Q: What does r2SCAN with semicore states give for a Ga atom (bonded to 5 O at 1.87 to 2.04 Å) in non-crystalline Ga-Zn oxide of metal composition Ga:Zn = 5:1 (quenched, defect-free, sample ID 3) (remark: such values missed their lab check; a learned potential made the glass)?
A: The quadrupole coupling C_Q of ⁷¹Ga is 6.4 MHz.

Task: estimate the r2SCAN with semicore states result for a Ga atom (bonded to 4 O at 1.84 to 1.89 Å) in amorphous Ga2O3 (quenched, defect-free, sample ID 8) (remark: such values missed their lab check; a learned potential made the glass).
Answer: quadrupole coupling C_Q of ⁷¹Ga 10.7 MHz

Q: What does r2SCAN with semicore states give for a Ga atom (bonded to 4 O at 1.78 to 1.89 Å) (the higher in coupling of 2 such) in amorphous Ga-Zn oxide (Ga:Zn = 1:1) (defect-free, quenched sample 4) (remark: such values missed their lab check; a learned potential made the glass; the sign means little, as η is near 1)?
A: The quadrupole coupling C_Q of ⁷¹Ga is 19.4 MHz.

Q: What does LAK on r2SCAN geometries give for a Ga atom (bonded to 4 O; 2.58 Å from the defect) at interstitial H (charge +1; as a hydroxyl; nearest metals Zn at 2.3 Å, Zn at 2.4 Å, Zn at 2.4 Å, Ga at 2.6 Å and Zn at 3.1 Å) in amorphous Ga-Zn oxide (Ga:Zn = 1:5) (remark: such values missed their lab check; a learned potential made the glass; includes a lasting rearrangement of the glass)?
A: The quadrupole coupling C_Q of ⁷¹Ga is 13.4 MHz.